Calculated properties

Formula; Theory; Remark; Density [g/cc]; Young modulus [GPa]; Average coordination number; Average bond distance [angstrom]; Energy of formation [eV per atom]
amorphous Ge22Sb16Ga8Se54; r²SCAN+rVV10; a learned potential made the glass; 4.884; 25.9; 2.85; 2.518; -0.229